the transition state of the gas-phase oxidative addition IrH(PF3)3 + NH3 → IrH2(NH2)(PF3)3, singlet path by ωB97X-D3(BJ) -> length of the N-H bond being cleaved 1.47 Å, Mayer bond order of the breaking N–H bond 0.28, Ir···N separation in the nascent bond 2.17 Å, Mayer bond order between the bond-forming Ir and N atoms 0.62, Ir···H separation in the nascent bond 1.65 Å, Mayer bond order between the bond-forming Ir and H atoms 0.57